ZrNbW in Imma, no. 74 was studied in BEEF-vdW, where its volume equals 19.5 Å³/atom. Within DFT (r2SCAN), Cu2GaAl3 in P-4m2, no. 115 is found to have a volume of 15.7 Å³/atom. Al6PAs5 in P-4m2, no. 115 (at p = 2 GPa) was studied in DFT-PBEsol, where its volume equals 21.9 Å³/atom. Within DFT-PBEsol, ZnSc2ZrN4 in I-4, no. 82 is found to have a volume of 13.8 Å³/atom. Within SevenNet-l3i5 (machine-learned potential), MgScAg2 in Fm-3m, no. 225 is found to have a volume of 19.5 Å³/atom. ZrV5N6 in P-3m1, no. 164 was studied in GFN1-xTB (tight binding) (remark: doubtful: it relaxed to a cell whose proportions differ from the given one's by over 8%), where its volume equals 8.6 Å³/atom. BaCaCu2Zn2 in P-3m1, no. 164 was studied in MS-B86bl, where its volume equals 23.8 Å³/atom. Within DFT (r2SCAN), CsLi2VO4 in I-42m, no. 121 is found to have a volume of 14.7 Å³/atom. Within optPBE-vdW, SnGeSe2 in Cm, no. 8 is found to have a volume of 32.3 Å³/atom. Tl2O2ClI in Pmm2, no. 25 (+3.6% biaxial strain parallel to (001)) was studied in rVV10, where its volume equals 24.9 Å³/atom. Within hybrid DFT (HSE06), PdAg3Zn4 in P4/mmm is found to have a volume of 15.6 Å³/atom. Within rigid-ion Morse (force field), MgZnO2 in Pmn2_1, no. 31 is found to have a volume of 12.4 Å³/atom.